Simulation summary

B5N2P2As [Imm2] by DFT-PBEsol -> electron effective mass 0.29 m_e
LuScNb2O8 [Cm] by DFT-PBEsol -> electron effective mass 1.07 m_e
Y2H2Se3S [Pm] by r2SCAN+D3(BJ) -> electron effective mass 1.16 m_e
Sc2InYN4 [P4mm] by TASK -> electron effective mass 0.35 m_e
MgCu2SiS2Se2 [C2] by DFT (r2SCAN) -> electron effective mass 0.22 m_e
calcium thioaluminate [Cccm] by DFT (r2SCAN) -> electron effective mass 0.79 m_e
Y2S2Se [Immm] by DFT-PBEsol -> electron effective mass 0.42 m_e
Ga2Al2TeS3Se2 [P1] by HISS (remark: doubtful) -> electron effective mass 0.27 m_e
CaCdBi2S4Br2 [C2/m] by r2SCAN+rVV10 -> electron effective mass 0.41 m_e
AgZn2AlSe4 [I-42m] by vdW-DF3-opt2 -> electron effective mass 0.11 m_e
MgPbTi2O6 [Pmm2] by N12 (remark: doubtful) -> electron effective mass 1.07 m_e
SrSc2ZrO6 [P-3m1] by DFT-PBEsol -> electron effective mass 1.08 m_e
Na2HOBr [P21/m] by r2SCAN+D3(BJ) -> electron effective mass 0.37 m_e
KLaSSe [R3m] by DFT-PBEsol -> electron effective mass 0.64 m_e
AlVO4 [P2/c] by DFT-PBEsol -> electron effective mass 1.90 m_e
Mg2ZnSSeTe [C2] by optB88-vdW -> electron effective mass 0.18 m_e
AlScGe2O7 [C2] by r2SCAN+rVV10 -> electron effective mass 0.44 m_e
ZrPbO4 [I4_1/a] by hybrid DFT (HSE06) -> electron effective mass 0.42 m_e
Ba5Bi2OS [P4/mmm] by DFT (r2SCAN) -> electron effective mass 0.26 m_e
Ra2ZnWO6 [Fm-3m] by DFT (r2SCAN) -> electron effective mass 1.44 m_e
KH3N3C3O3Cl [R3m] by DFT-PBEsol (remark: doubtful: it relaxed to a cell whose proportions differ from the given one's by over 8%) -> electron effective mass 7.62 m_e
Al2S2Se [I4_1md] by DFT-PBEsol -> electron effective mass 0.36 m_e
Al2SeSI2 [P-1] by DFT (LDA) (remark: doubtful: it relaxed to a cell whose proportions differ from the given one's by over 8%) -> electron effective mass 0.47 m_e
Al2Se5 [C2/m] by SCAN+rVV10 -> electron effective mass 0.29 m_e